DFT results

According to r2SCAN+U+rVV10, Co₂BiCsCl₈ (R3̄) has a largest magnetic moment from the spin density integrated over an atomic sphere of 2.55 μ_B. According to r²SCAN, KOH (P21/c) has an energy separation between the two highest valence bands of 0.18 eV. According to r²SCAN, MgSO₃ (P2₁/c) has an electron mass 3° off the a-axis of 2.4 m₀, a me*[010] of 5.3 m₀ and an electron effective mass along a direction 3° from the reciprocal axis c* of 12 m₀. According to r²SCAN, Y₅As₄Se (Immm) has an unscreened Drude ħω_p of 3.38 eV, a minimum Drude plasma frequency over polarization directions of 3.07 eV, a lowest-energy plasmon of 1.09 eV, an interband absorption onset energy of 1.54 eV, a transparency bandwidth above the plasmon resonance of 0.45 eV and a solar-weighted absorptance of an optically thick sample of 64 %.